Simulation summary

When Ba₄SI₄ (space group C2/m, No. 12) is calculated with r2SCAN+rVV10, the absorption cross section per particle volume (C_abs/V) for a small sphere immersed in water, 400 to 700 nm is 6.1 μm²/μm³ and the absorption cross section per particle volume (C_abs/V) for a small sphere immersed in water, 700 to 1350 nm is 27 μm²/μm³.
When Pd₄Pt₄In (space group I4/mmm, No. 139) is calculated with r2SCAN, the density of states at the Fermi energy is 1.00 per eV per atom.
When Ca2YScS4 (space group P2/m) is calculated with r2SCAN, the unscreened plasma energy of the conduction electrons is 4.30 eV, the minimum principal-axis bare plasma energy ħω_p,min is 3.51 eV, the lowest plasmon frequency is 2.17 eV, the energy width of the transparent range above the plasmon is 1.54 eV, the localised surface plasmon Q factor (−ε1/ε2) for 633 nm light is 0.45 and the solar absorptance of an opaque sample is 53 %.
We ran r2SCAN on the 193Ir Mössbauer parameters of La₆RhIrPt₂ (space group R3, No. 146) and found that its iridium isomer shift referenced to metallic iridium is 3.63 mm/s.